Calculated properties

formula  symmetry  system  method  result  experiment
Au3Sn  Fm-3m  -  r2SCAN  formation energy 0.03 eV/atom  -
HfCuGa2  Cmcm  at 8 GPa  optB88-vdW  DOS within ~0.2 eV of EF 0.438 states/eV per atom  -
CsICl6  R-3  -  MS1  formation energy -0.71 eV/atom  -
Mn5Ga2Si  I4/mmm  -  r2SCAN  volume 13.3 Å³ per atom  -
Ga4NPAs2  P-4m2  -  BEEF-vdW  volume 19.9 Å³ per atom  -
AuBi  Cmmm  on the lattice of AuIn  PBEsol  average nearest-neighbor distance 2.970 Å; average Bi-site bond length (12 nearest neighbors) 3.067 Å  -
Hf2Ru  I4/mmm  -  r2SCAN  R(589 nm) 47.10 %; index of refraction at 589 nm 3.953; imaginary part of the refractive index at 589 nm 2.314; index of refraction at 193 nm 1.562; imaginary part of the refractive index at 193 nm 2.641  -
MgY2O4  Cmce  -  r2SCAN  calculated band gap 4.61 eV  -
GdPd2P2  I4/mmm  -  PBEsol  DOS within ~0.2 eV of EF 0.324 states/eV per atom; spin polarization ratio near the Fermi energy -12.87 %; largest atomic spin magnetic moment 6.735 μ_B  -
Cs2UO2Cl4 (cesium uranyl tetrachloride)  C2/m  +0.75% biaxial strain in the (001) plane  r2SCAN+D4  ε(0) 5.9  -
HfSi  Cmmm  -  r2SCAN  density 9.818 g/cm^3; average nearest-neighbor distance 2.702 Å; a 3.868 Å; cell parameter along the b axis 4.786 Å; lattice parameter c 3.775 Å; average Hf-site bond length (12 nearest neighbors) 2.942 Å  HfSi (Pnma): density = 10.28 g/cm³ (X-ray)
Nb4VB6  Cmmm  -  PET-MAD-S 1.6 (machine-learned potential)  incompressibility 222 GPa  -